- pristine m-HfO2(-111), ordered monolayer of the carboxylic acid C7HF5O2 (R-COOH → RCOO* + H*, R = pentafluorophenyl, H* on a surface anion): BEEF-vdW on rev-vdW-DF2 geometries (remark: not checked against measurements; a small difference, which magnifies errors) reaction energy ΔEr per molecule inserted into the monolayer (from 2.29 to 3.44 molecules/nm², negative if downhill) -2.3 eV